crystal & case & method & remark & ²H quadrupolar coupling constant (C_Q) [MHz] & η (EFG) \\
\hline
low-density a-InGaZnO$_4$ model with ρ = 5.53 g·cm⁻³ & H atom (of a hydroxyl; nearest O at 0.981 and 2.11 Å; its O has In at 2.19 Å (which has 6 O), In at 2.20 Å (6 O), Zn at 2.27 Å (4 O)) at interstitial H (charge +1; as a hydroxyl; nearest metals In at 2.6 Å, In at 2.6 Å, Zn at 2.8 Å, Ga at 3.0 Å and Ga at 3.0 Å) & LAK on r2SCAN geometries & such values missed their lab check, which had only other elements; a learned potential made the glass & 0.251 & 0.05 \\